Simulation summary

baddeleyite (ZrO2), chlorine-scandium pair (Cl_O–Sc_Zr), charge 0, on the O site with 3 Zr at 2.05 to 2.16 Å, atom: Sc with 6 O at 2.03 to 2.56 Å and 1 Cl at 2.39 Å, part of the defect by HSE06 ΔSCF on r2SCAN geometries (remark: such values missed their lab check, which had only other elements) => core-level Sc 2p binding-energy shift (relative to Sc on Zr's site at charge -1) 0.13 eV
wurtzite GaN (P63mc), Sc on Ga's site next to interstitial H, charge -1, atom: Sc with 1 H at 1.86 Å and 4 N at 2.08 to 2.14 Å, part of the defect by PBEsol ΔSCF on r2SCAN geometries (remark: such values missed their lab check, which had only other elements) => core-level Sc 2p binding-energy shift (relative to Sc on Ga's site at charge 0) -0.72 eV
wurtzite AlN (P63mc), Hf on Al's site next to Sc on Al's site, charge +1, atom: Sc with 5 N at 2.02 to 2.81 Å, part of the defect by HSE06 ΔSCF on r2SCAN geometries (remark: such values missed their lab check, which had only other elements) => core-level Sc 2p binding-energy shift (relative to Sc on Al's site at charge 0) 0.52 eV
4H-SiC (No. 186), beryllium-scandium pair (Be_Si–Sc_Si), 4H polytype, charge -1, on the Si site with 4 C at 1.88 to 1.89 Å, atom: Sc with 5 C at 2.10 to 2.91 Å, part of the defect by PBEsol ΔSCF on r2SCAN geometries (remark: such values missed their lab check, which had only other elements; HSE06 may give another structure) => core-level Sc 2p binding-energy shift (relative to Sc on Si's site at charge -1) 0.69 eV